MnFeAl$_2$ (No. 225) by MS1 → average volume per atom 13 Å³/atom
Na3Li3TePo2 (Imm2) by HSE06 → calculated band gap 2.5 eV
BiScO3 (R-3) by rVV10 → lowest optical-branch frequency at the BZ center (negative for an imaginary mode) 81.60 1/cm
HfTiSnS6 (R3) by vdW-DF2 → average volume per atom 24 Å³/atom
Ni$_5$Ag (No. 123), in the unit cell of Ni$_5$Cu by PBEsol+DMFT → calculated band gap 0.0 eV
ZrNb2ReS8 (P3m1), +0.8% biaxial strain in the (0001) plane by v2-sregTM → net spin moment 0.1 μB per atom
DyY$_2$Si$_6$ (No. 166) by PET-OMat-S (machine-learned potential) → lowest optical-branch frequency at the BZ center (negative for an imaginary mode) 79.46 1/cm
V$_2$Rh$_3$ (No. 71), at p = 8 GPa by PBEsol → DOS near E$_F$ (about ±0.2 eV) 1.037 states/eV per atom
Ba$_2$HfTaO$_6$ (No. 225) by mBEEF → ΔE$_f$ -3.4 eV atom⁻¹
Zn$_3$SeTe$_2$ (No. 115) by r²SCANh → calculated minimum direct energy gap 2.082 eV
BaTi$_2$N$_3$ (No. 71) by HSE06 → DOS near E$_F$ (about ±0.2 eV) 0.288 states/eV per atom, shear modulus (VRH average) 93.45 GPa, VRH-averaged elastic modulus E 239.0 GPa, polycrystalline Poisson's ratio ν (Hill average) 0.279, polycrystalline longitudinal sound velocity 7.249 km/s, shear sound speed (polycrystalline) 4.016 km/s
CaAg$_4$P$_2$ (No. 166) by PBEsol → calculated band gap 0.0 eV